Simulation summary

Crystal; Case; Method; Remark; Result
bare (001) surface of monoclinic HfO2; "S atom (bonded to 2 H, and to Hf of the surface; donating an H bond to O) of intact adsorbed H2S, surface coverage 0.95 nm⁻²"; r2SCAN ΔSCF on r2SCAN+rVV10 geometries; "not checked against measurements; the surface is metastable, as it has a lower form; at best metastable, as a reacted form is lower"; "core-level S 2p3/2 binding-energy shift (relative to S bonded to 2 H in gaseous H2S) -0.71 eV; initial-state part of the S 2p3/2 shift (relative to S bonded to 2 H in gaseous H2S) 1.37 eV; final-state (screening) part of the S 2p3/2 shift (relative to S bonded to 2 H in gaseous H2S) -2.08 eV"
gaseous carbonyl sulfide (COS); S atom (bonded to C), isolated molecule; all-electron r2SCAN ΔSCF on r2SCAN+rVV10 geometries; -; core-level S 2p3/2 binding-energy shift (relative to S bonded to 2 H in gaseous H2S) 0.47 eV
clean (111) surface of copper; S atom (bonded to 2 C, and to 2 Cu of the surface) of intact adsorbed Et2S, surface coverage 1.14 nm⁻²; r2SCAN ΔSCF on r2SCAN+rVV10 geometries; not checked against measurements; "core-level S 2p3/2 binding-energy shift (relative to S bonded to 2 C in gaseous Et2S, after adding the adsorbate-free surface's work function) 0.10 eV; initial-state part of the S 2p3/2 shift (relative to S bonded to 2 C in gaseous Et2S, after adding the adsorbate-free surface's work function) 2.98 eV; final-state (screening) part of the S 2p3/2 shift (relative to S bonded to 2 C in gaseous Et2S, after adding the adsorbate-free surface's work function) -2.88 eV"
unpassivated diamond (100) 2×1 with symmetric dimers; "S atom (in C2H5S; bonded to C, and to C of the surface) of reacted EtSH (split into C2H5S (on C) and H (on C)), surface coverage 0.99 nm⁻²"; HSE06 ΔSCF on r2SCAN+rVV10 geometries; "not checked against measurements; other products may be lower"; core-level S 2p3/2 binding-energy shift (relative to S bonded to H and C in gaseous EtSH) -1.09 eV